Q: What does SevenNet-0 (machine-learned potential) give for neutral antisite nickel on the copper sublattice (site 1 of 2) in Zr2RhNiCu2In2 (space group P-4m2, no. 115) (32 atoms per supercell, pure elements as reference) (remark: doubtful: it relaxed to a cell whose proportions differ from the given one's by over 8%)?
A: The formation energy is -0.49 eV.

Task: estimate the r2SCAN+rVV10 result for a neutral vacancy on the fluorine sublattice (2-fold site) in VInSbF6 (space group P3, no. 143) (27 atoms per supercell, pure elements as reference).
Answer: formation energy 4.33 eV

Task: estimate the r2SCAN+SOC result for a neutral vacancy on the antimony sublattice (site 2 of 2) in Ga7As5Sb2 (space group P1, no. 1) (28 atoms per supercell, pure elements as reference) (remark: doubtful: it includes the strain energy of another functional's geometry).
Answer: formation energy 3.01 eV

Q: What does r2SCAN+rVV10 give for a neutral vacancy on the zirconium sublattice in CsCuZrSe3 (space group Cmcm, no. 63) (36 atoms per supercell, pure elements as reference)?
A: The formation energy is 7.07 eV.

Q: What does WC give for a neutral He interstitial in CaPb2Te3 (space group P-3m1) (24-atom cell, from the pure elements) (remark: doubtful: it includes the strain energy of another functional's geometry)?
A: The formation energy is 0.73 eV.

Q: What does r2SCAN+D3(BJ) give for a neutral O vacancy (site 4 of 6) in Mg3CdSn2O6 (space group Pm) (24-atom cell, from the pure elements)?
A: The formation energy is 5.16 eV.

Task: estimate the HSE result for neutral antisite hafnium on the tantalum sublattice in HfZrTaSi6 (space group P2, no. 3) (36 atoms per supercell, pure elements as reference) (remark: doubtful: it includes the strain energy of another functional's geometry).
Answer: formation energy 0.19 eV

Task: estimate the r²SCAN result for a neutral vacancy on the fluorine sublattice in AgCuF6 (space group P312, no. 149) (24 atoms per supercell, pure elements as reference).
Answer: formation energy 1.57 eV

Task: estimate the HSE result for a neutral vacancy on the tantalum sublattice in TaNbSn (space group I4mm, no. 107) (27 atoms per supercell, pure elements as reference) (remark: doubtful: it includes the strain energy of another functional's geometry).
Answer: formation energy 2.21 eV

Task: estimate the r²SCAN result for a neutral vacancy on the zirconium sublattice (next to 5 N and 2 O) in Zr5N5O2 (space group C2/m, no. 12) (36 atoms per supercell, pure elements as reference).
Answer: formation energy 7.13 eV

Q: What does PBEsol+D3(BJ) give for a neutral vacancy on the antimony sublattice in ordered In0.75Al0.25As0.5Sb0.5 (space group Amm2, no. 38) (32 atoms per supercell, pure elements as reference) (remark: doubtful: it includes the strain energy of another functional's geometry)?
A: The formation energy is 2.50 eV.

Task: estimate the PET-MAD-S 1.6 (machine-learned potential) result for neutral antisite zinc on the platinum sublattice (8-fold site) in La2Pt3Zn4In (space group P-4m2, no. 115) (30 atoms per supercell, pure elements as reference).
Answer: formation energy 0.99 eV

Task: estimate the HSE result for a neutral vacancy on the zirconium sublattice (site 5 of 5) in HfZr12Al3 (space group P4/mmm, no. 123) (32 atoms per supercell, pure elements as reference) (remark: doubtful: it includes the strain energy of another functional's geometry).
Answer: formation energy 2.38 eV

Task: estimate the GGA-PBEsol result for neutral antisite sulfur on the lead sublattice (site 1 of 6) in Pb6SnS3Se4 (space group P1, no. 1) (28 atoms per supercell, pure elements as reference).
Answer: formation energy 2.26 eV

Task: estimate the DFT-LDA result for a neutral vacancy on the tin sublattice (12-fold site) in Y2Sn3Sb (space group I4_1/amd, no. 141) (24 atoms per supercell, pure elements as reference) (remark: doubtful: it includes the strain energy of another functional's geometry).
Answer: formation energy 2.04 eV

Task: estimate the GGA-PBEsol result for the neutral chlorine self-interstitial in BaZnCl4 (space group Pbcn, no. 60) (24 atoms per supercell, pure elements as reference).
Answer: formation energy 0.85 eV